DFT results

Compound	Space group	Case	Theory	Remark	Result	measured
Ti2CN	P4/mmm	-	revPBE	-	DOS near EF (about ±0.2 eV) 0.309 states/eV per atom; average Fermi velocity 6.085 10⁵ m/s	-
Nb1 Ta3	Fm-3m	neutral tantalum-on-niobium antisite defect, 32-atom cell, Ta-rich	PET-OMat-S (machine-learned potential)	-	ΔEf -0.02 eV	-
ScTaO4	I41md	-	DFT (PBEsol)	without LO-TO splitting	highest optical phonon frequency at Γ 847 cm-1	-
S2 V1	P-3m1	2D sheet, 1 layer	PBE+D3(BJ)	-	vacuum work function 5.46 eV	-
Ge1 Si7	P-43m	-	Tersoff (force field)	-	mean atomic volume 20.3 A^3/atom	-
MgZnSe2	R3m	-	SevenNet-0 (machine-learned potential)	-	bulk modulus K 51 GPa	-
VNbN2	P-6m2	-	PET-OMat-S (machine-learned potential)	-	formation enthalpy -1.12 eV/atom	-
Nb2WMo2	Fmm2	(010) surface, 9.1 Å film	MACE-MPA-0 (machine-learned potential)	-	surface energy γ 2.59 J m⁻²	-
Cd3 S4 Zn1	P-43m	-	PET-OMat-S (machine-learned potential)	-	Hill shear modulus 21.39 GPa; modulus of elasticity (Hill average) 57.00 GPa; enthalpy of mixing ΔH_mix from the F-43m end members CdS and ZnS 11.04 meV/atom; Poisson's ratio (Hill) 0.333; longitudinal wave speed cL in a polycrystal 4.358 km/s; polycrystalline transverse sound velocity 2.182 km/s	-
beta-Si3N4	P63/m	oxygen replacing nitrogen (site 2 of 2), 1 in 16	DFT (PBE)	doubtful	cell spin magnetic moment 0.111 μB; maximum local spin moment 0.006 μB	-
Ga1 In1 Se2	P63mc	2D sheet, 3 layers	HSEsol	-	calculated lowest direct bandgap 1.532 eV	-
Li2 Nb1 O6 Ta1	R3	-	B3LYP	-	calculated band gap Eg 5.34 eV	-
Bi2 Sb1 Sc1 Se2 Te4	Pm	2D sheet, 1 layer	hybrid DFT (HSE06)	-	calculated lowest direct bandgap 1.751 eV	-
Si6C5Ge	P31m	neutral Si vacancy (site 3 of 3), 36-atom cell, from the pure elements	DFT (r2SCAN)	-	ΔEf 3.08 eV	-
Al2 Ga1 N3	P3m1	mercury replacing gallium, 1 in 4	SCAN	-	cell spin magnetic moment 1 μB; maximum local spin moment 0.128 μB	-
B2 MgLa	Pm-3m	(110) surface, 16.8 Å film	DFT (r2SCAN)	doubtful: it includes the strain energy of another functional's geometry	surface energy γ 0.84 J m⁻²	-
Ba1 O6 Sr1 Zr2	Imm2	-	DFT (LDA)	-	mean atomic volume 13.9 A^3/atom	-
Ge1 S1	R3m	(11-20) surface, 3.8 Å film	GLLB-SC	-	calculated band gap Eg 2.11 eV	bulk Ge1 S1 (orthorhombic, Pnma): band gap 1.8 eV
Al1 As3 Ga2	Imm2	(010) surface, 18.1 Å film	DFT (PBEsol)	-	E_vac − E_CBM 4.30 eV	-
Al5SbPAs3	Cm	-	DFT (PBEsol)	-	theoretical density 3.615 g cm⁻³; average nearest-neighbor distance 2.446 Å; a-axis length 13.43 Å; lattice constant b 4.056 Å; cell length c 9.933 Å; ∠(a, c) of the conventional cell 119.5 °	-
Cs2 Ga2 S1 Te3	P1	-	PET-OMat-S+D3(BJ) (machine-learned potential)	-	polycrystalline transverse sound velocity 1.051 km/s; elastic-constant Debye temperature TD 104.2 K	-
Ga3 Li1 Na2 S3 Se3	P31m	(10-10) surface, 5.6 Å film	DFT (PBEsol)	doubtful: the cells may differ in a second way, such as a distortion that only some of them made, so their differences needn't come from the stated change	E_vac − E_CBM 3.26 eV	-
Ge1 Si2	P-3m1	under +1% of biaxial strain in the (0001) plane ({111} on the underlying cubic axes)	DFT (LDA)	-	calculated width of the largest electronic gap close to EF 0.400 eV; calculated occupied-unoccupied gap 0.400 eV	-
ilmenite-type ZnSiO3	-	neutral silicon-on-zinc antisite defect, 40-atom cell, from the pure elements	DFT (PBE)	-	ΔEf 2.30 eV	-